SnSi2O6 [C222], (001) plane strained biaxially by +4.5%
functional: rigid-ion Morse (force field)
mean atomic volume: 17.2 A^3/atom

Sn6AgAu5 [P-3m1]
functional: SevenNet-0 (machine-learned potential)
heat of formation: -0.17 eV/atom

ordered Hf0.25Zr0.75O2 [P-42m], (110) plane strained biaxially by -3%
functional: PBEsol
remark: doubtful
conduction-band effective mass: 1.27 m_0

SnCeSr2O6 [P4/mmm], P = 6 GPa
functional: PET-OMat-S+D3(BJ) (machine-learned potential)
mean atomic volume: 14.7 A^3/atom

Pt2CoFe2 [I4mm]
functional: PET-OMat-S (machine-learned potential)
lowest optical phonon frequency at Γ (imaginary shown as negative): 77.33 cm^-1

CSi3 [P3m1], -1.2% biaxial strain in the (0001) plane
functional: r2SCAN
density of states within about 0.2 eV of the Fermi energy: 0.164 states/eV per atom
E(ε) − E(0): 3.614 meV atom⁻¹
average in-plane stress (σxx + σyy)/2 (tensile > 0): -3.037 GPa

CsNiInF6 [Imma]
functional: r2SCAN
largest on-site spin moment: 1.760 Bohr magnetons

Mg2CdCaSe4 [Cm], +2% biaxial strain in the (001) plane
functional: PBE+D3(BJ)
directionally averaged hole effective mass (harmonic mean): 0.761 m_0

Sn2SSe, sheet, -1.2% uniaxial strain along a shortest lattice vector
functional: rev-vdW-DF2
remark: doubtful
ionization potential (IP): 4.49 eV

high-temperature clinoenstatite (magnesium metasilicate), uniaxially strained by +1% along [010]
functional: PBEsol
directionally averaged hole effective mass (harmonic mean): 3.362 m_0
E(ε) − E(0): 0.327 meV atom⁻¹
uniaxial stress (tension positive): 1.178 GPa

AlIn2BN4 [Cm]
functional: PBE
calculated energy band gap: 0.54 eV

AlMoRuAu [F-43m], at 2 GPa
functional: PBE
density of states within about 0.2 eV of the Fermi energy: 0.814 states/eV per atom
mean magnitude of the group velocity on the Fermi surface: 2.270 10⁵ m/s